Compound	Symmetry	Functional	Result
CaFe2(HPO4)(PO4)2	P21/c	r2SCAN+U	magnitude of e²qQ/h at the H site 0.234 MHz; highest pure quadrupole resonance frequency of hydrogen 0.182 MHz
Ba2GeN	#62	r2SCAN+rVV10	magnitude of e²qQ/h at the N site 1.28 MHz; highest pure quadrupole resonance frequency of nitrogen 1.12 MHz
RbNaHg2Br6	#148	r2SCAN+rVV10	magnitude of e²qQ/h at the Na site 0.090 MHz; highest pure quadrupole resonance frequency of sodium 0.045 MHz; principal component of the electric field gradient at the bromine site -16.6 ×10²¹ V/m²; quadrupole asymmetry parameter for bromine 0.34; magnitude of e²qQ/h at the Br site 124 MHz; highest pure quadrupole resonance frequency of bromine 63.2 MHz
LiBi(BO3)2	#148	r²SCAN	magnitude of e²qQ/h at the Bi site 22.0 MHz; highest pure quadrupole resonance frequency of bismuth 3.67 MHz; principal component of the electric field gradient at the boron site 3.15 ×10²¹ V/m²; quadrupole asymmetry parameter for boron 0.00; magnitude of e²qQ/h at the B site 3.09 MHz; highest pure quadrupole resonance frequency of boron 1.54 MHz
HfZrAgAu	#99	r²SCAN	magnitude of e²qQ/h at the Zr site 20.4 MHz; highest pure quadrupole resonance frequency of zirconium 6.11 MHz; principal component of the electric field gradient at the silver site -4.10 ×10²¹ V/m²; quadrupole asymmetry parameter for silver 0.00
TaAs	#109	r²SCAN	magnitude of e²qQ/h at the As site 14.5 MHz; highest pure quadrupole resonance frequency of arsenic 7.26 MHz
Hf2ZrIr2In3	#38	r²SCAN	magnitude of e²qQ/h at the Zr site 44.9 MHz; highest pure quadrupole resonance frequency of zirconium 13.3 MHz
Ca2Ni4InSi3	#115	r²SCAN	magnitude of e²qQ/h at the In site 121 MHz; highest pure quadrupole resonance frequency of indium 20.1 MHz
C16H12Cu2HgI4N2S	#15	r2SCAN+rVV10	magnitude of e²qQ/h at the Cu site 22.5 MHz; highest pure quadrupole resonance frequency of copper 11.4 MHz; principal component of the electric field gradient at the sulfur site -18.6 ×10²¹ V/m²; quadrupole asymmetry parameter for sulfur 0.65; magnitude of e²qQ/h at the S site 31.2 MHz; highest pure quadrupole resonance frequency of sulfur 16.7 MHz
ScCoZn11	C2/m	r²SCAN	magnitude of e²qQ/h at the Co site 21.9 MHz; highest pure quadrupole resonance frequency of cobalt 4.47 MHz
LiCaSi2	#62	r²SCAN	magnitude of e²qQ/h at the Ca site 1.76 MHz; highest pure quadrupole resonance frequency of calcium 0.340 MHz
Ba4InTe5	#79	r2SCAN+rVV10	magnitude of e²qQ/h at the In site 100 MHz; highest pure quadrupole resonance frequency of indium 16.7 MHz
C12H16Br2N2Na2O7S2	C2	r2SCAN+rVV10	magnitude of e²qQ/h at the N site 5.95 MHz; highest pure quadrupole resonance frequency of nitrogen 5.88 MHz; principal component of the electric field gradient at the sulfur site 1.34 ×10²¹ V/m²; quadrupole asymmetry parameter for sulfur 0.40; magnitude of e²qQ/h at the S site 2.25 MHz; highest pure quadrupole resonance frequency of sulfur 1.15 MHz
TiMoSn	#139	r²SCAN	magnitude of e²qQ/h at the Mo site 2.71 MHz; highest pure quadrupole resonance frequency of molybdenum 0.814 MHz; principal component of the electric field gradient at the tin site -2.26 ×10²¹ V/m²; quadrupole asymmetry parameter for tin 0.00
LaCoNiGe2	I-4m2	r²SCAN	magnitude of e²qQ/h at the Co site 29.1 MHz; highest pure quadrupole resonance frequency of cobalt 6.23 MHz; principal component of the electric field gradient at the nickel site -2.40 ×10²¹ V/m²; quadrupole asymmetry parameter for nickel 0.00; magnitude of e²qQ/h at the Ni site 9.41 MHz; highest pure quadrupole resonance frequency of nickel 4.70 MHz
Cs2Li2BaBr6	C2/m	r2SCAN+rVV10	magnitude of e²qQ/h at the Li site 0.227 MHz; highest pure quadrupole resonance frequency of lithium 0.114 MHz; principal component of the electric field gradient at the barium site -6.53 ×10²¹ V/m²; quadrupole asymmetry parameter for barium 0.27; magnitude of e²qQ/h at the Ba site 37.3 MHz; highest pure quadrupole resonance frequency of barium 18.9 MHz
monoclinic ZrMo2O8	#15	r²SCAN	magnitude of e²qQ/h at the Mo site 7.87 MHz; highest pure quadrupole resonance frequency of molybdenum 2.18 MHz
TlPHS3	#12	r²SCAN	magnitude of e²qQ/h at the H site 0.026 MHz; highest pure quadrupole resonance frequency of hydrogen 0.022 MHz
MgZrPd4Zn2	#123	r²SCAN	magnitude of e²qQ/h at the Zr site 14.6 MHz; highest pure quadrupole resonance frequency of zirconium 4.38 MHz; principal component of the electric field gradient at the palladium site 5.20 ×10²¹ V/m²; quadrupole asymmetry parameter for palladium 0.18; magnitude of e²qQ/h at the Pd site 82.9 MHz; highest pure quadrupole resonance frequency of palladium 24.7 MHz
CsMgScSe3	#11	r2SCAN+rVV10	magnitude of e²qQ/h at the Mg site 4.02 MHz; highest pure quadrupole resonance frequency of magnesium 1.08 MHz; principal component of the electric field gradient at the scandium site 1.17 ×10²¹ V/m²; quadrupole asymmetry parameter for scandium 0.81; magnitude of e²qQ/h at the Sc site 6.22 MHz; highest pure quadrupole resonance frequency of scandium 1.24 MHz
TiVFe	#63	r²SCAN	magnitude of e²qQ/h at the V site 1.67 MHz; highest pure quadrupole resonance frequency of vanadium 0.326 MHz; principal component of the electric field gradient at the iron site -1.65 ×10²¹ V/m²; quadrupole asymmetry parameter for iron 0.02
ScPt2Ga	P63/mmc	r²SCAN	magnitude of e²qQ/h at the Ga site 37.6 MHz; highest pure quadrupole resonance frequency of gallium 18.8 MHz
ordered Mg0.5Zn0.5Se	#115	r2SCAN+rVV10	magnitude of e²qQ/h at the Zn site 2.12 MHz; highest pure quadrupole resonance frequency of zinc 0.635 MHz; principal component of the electric field gradient at the selenium site -9.45 ×10²¹ V/m²; quadrupole asymmetry parameter for selenium 0.94
La2LuSbO7	#74	r²SCAN	magnitude of e²qQ/h at the Sb site 149 MHz; highest pure quadrupole resonance frequency of antimony 43.8 MHz
Zr3Cu3Al2	#189	r²SCAN	magnitude of e²qQ/h at the Cu site 5.06 MHz; highest pure quadrupole resonance frequency of copper 2.89 MHz; principal component of the electric field gradient at the aluminum site -1.23 ×10²¹ V/m²; quadrupole asymmetry parameter for aluminum 0.00; magnitude of e²qQ/h at the Al site 4.35 MHz; highest pure quadrupole resonance frequency of aluminum 1.30 MHz
kesterite-type Ag2ZnGeS4	-	r²SCAN	magnitude of e²qQ/h at the Ge site 0.114 MHz; highest pure quadrupole resonance frequency of germanium 0.019 MHz; principal component of the electric field gradient at the sulfur site 12.8 ×10²¹ V/m²; quadrupole asymmetry parameter for sulfur 0.37; magnitude of e²qQ/h at the S site 21.5 MHz; highest pure quadrupole resonance frequency of sulfur 11.0 MHz
ZnIn3Ga3Ge2	P-62m	r²SCAN	magnitude of e²qQ/h at the In site 53.2 MHz; highest pure quadrupole resonance frequency of indium 8.38 MHz; principal component of the electric field gradient at the gallium site -0.47 ×10²¹ V/m²; quadrupole asymmetry parameter for gallium 0.92; magnitude of e²qQ/h at the Ga site 1.95 MHz; highest pure quadrupole resonance frequency of gallium 1.10 MHz
Ni(SCN)2	#12	r2SCAN+rVV10	magnitude of e²qQ/h at the S site 34.4 MHz; highest pure quadrupole resonance frequency of sulfur 17.3 MHz
LaZnGa	#194	r²SCAN	magnitude of e²qQ/h at the Zn site 26.4 MHz; highest pure quadrupole resonance frequency of zinc 7.92 MHz; principal component of the electric field gradient at the gallium site 1.62 ×10²¹ V/m²; quadrupole asymmetry parameter for gallium 0.00; magnitude of e²qQ/h at the Ga site 6.68 MHz; highest pure quadrupole resonance frequency of gallium 3.34 MHz
Ba2Pt2In	#15	r²SCAN	magnitude of e²qQ/h at the In site 77.1 MHz; highest pure quadrupole resonance frequency of indium 12.8 MHz
LaBiAl2O6	#44	r²SCAN	magnitude of e²qQ/h at the Bi site 152 MHz; highest pure quadrupole resonance frequency of bismuth 23.3 MHz; principal component of the electric field gradient at the aluminum site -0.52 ×10²¹ V/m²; quadrupole asymmetry parameter for aluminum 0.16; magnitude of e²qQ/h at the Al site 1.84 MHz; highest pure quadrupole resonance frequency of aluminum 0.548 MHz
Sr2Mg6Al3	#189	r²SCAN	magnitude of e²qQ/h at the Al site 3.18 MHz; highest pure quadrupole resonance frequency of aluminum 0.858 MHz